Computed values

dissociation step *CH3C(C)CHC(C)CH2 → *CH3C(C)CH + *CH2CC on the (10-15) facet of Ru
functional: rev-vdW-DF2
d_TS(C–C) of the breaking bond: 2.06 Å
magnitude of the imaginary frequency at the transition state in the rigid-slab approximation: 404 1/cm
net Bader charge of the adsorbate at the transition state: -1.35 e
ZPVE correction to the forward barrier height: -0.05 eV